Simulation summary

initially bare Ir(111), after adsorbing 3.9 Cl per nm², 0.76 nm² cell by r2SCAN+rVV10 (remark: from a provisional projection) -> initial-state average ICOHP of the back bonds to Ir left unbroken, for surface Ir that gains 1 added Cl neighbours -1.53 eV, post-modification mean ICOHP of surviving Ir-Ir back bonds at surface Ir bonded to 1 added Cl -1.46 eV